Σ5 (001) twist grain boundary in CsCl-type RuAl; r²SCAN (remark: not checked against measurements); work of cleaving the perfect crystal on the boundary's planes: 5.59 J/m²
gas-phase dissociation InH2(NMe3) → InH(NMe3) + H; CCSD(T)//ωB97X-D3(BJ) (remark: not checked against measurements); bond dissociation energy at 0 K: 1.65 eV
adsorbed H$_{2}$O$_{2}$ on a bare α-Al$_{2}$O$_{3}$ (0001) surface, associative (non-dissociative) adsorption at 0.73 nm⁻²; r2SCAN+rVV10; deformation energy of the surface: 0.22 eV; deformation energy of the adsorbate: 0.07 eV; interaction energy of the deformed adsorbate and surface: -1.89 eV; nonlocal dispersion term of the adsorption energy: -0.16 eV; zero-point energy change on adsorption: 0.08 eV; highest harmonic wavenumber of the adsorbate: 3624 cm-1
SF$_{6}$ on α-cristobalite SiO$_{2}$(101) with 4.9 single silanols per nm², associative (non-dissociative) adsorption at 0.61 nm⁻²; r2SCAN+rVV10; net Bader charge on the adsorbate: -0.02 e; vacuum level shift on adsorption: -0.02 eV
gas-phase dissociative ionization e⁻ + Ta(OMe) → Ta + OCH3⁺ (rearranged) + 2 e⁻; r2SCAN-D4//ωB97X-D3(BJ) (remark: not checked against measurements; includes a large, rough spin-orbit shift; an atom's spin-orbit lowering may be too small); thermochemical threshold energy at 0 K: 11.73 eV
amorphous In-Ga-Zn-O (In:Ga:Zn = 4:1:1), H atom (neighbours Zn at 1.73 Å (which has 4 O), Ga at 1.74 Å (4 O); nearest O at 2.52 and 2.57 Å) at an O vacancy holding one H (charge -1; as H on metal; the missing O was bonded to 2 In, 1 Ga and 1 Zn; nearest metals Zn at 1.8 Å, In at 1.8 Å, Zn at 2.5 Å, In at 2.7 Å and In at 3.5 Å); r²SCAN (remark: such values missed their lab check, which had only other elements; a learned potential made the glass; it may ionize in a larger cell; metals trap two of the electrons, and in HSE06 such forms are almost never as stable as charge +1); quadrupole coupling C_Q of ²H: 0.051 MHz; field-gradient asymmetry η: 0.32
HF-induced splitting of the Si–N bond in a water-solvated silicon nitride cluster (Si(OH)3-NHSi(OH)3), 3 additional explicit H₂O, etchant at 1 mol L⁻¹, associative reaction path; r2SCAN-D4/SMD//B3LYP-D4 (remark: this method missed its lab check; the change with temperature is unreliable; ωB97M-V's Si-N barriers are far below those from measured etch rates); log10 of the Eyring rate per bond in s⁻¹ (80 °C, 1 mol/L of etchant): 6.0
the reaction SiCl2SiCl3* → SiCl3* + SiCl2* on Si-terminated CoSi2(111); RPBE//rev-vdW-DF2 (remark: not checked against measurements); reaction energy (each species adsorbed separately): -0.63 eV